First-principles data

GaAs (gallium arsenide) [No. 216], ordered Te-for-As substitution (1 per 8 As sites), F-43m Ga8As7Te simulation cell, zero net charge; RPBE; mean a-axis lattice parameter in terms of the host cell 5.921 Å
Mo (molybdenum) [No. 229], ordered Ni-for-Mo substitution (1 per 16 Mo sites), neutral Mo15Ni supercell, space group Pm-3m; RPBE; mean a-axis lattice parameter in terms of the host cell 3.160 Å